Computed values

[DFT (r2SCAN)] orthorhombic TaVO5 (Pnma), Nb dopant on a Ta site (Nb_Ta), substituted fraction x = 1/4: substitution energy = 0.7 eV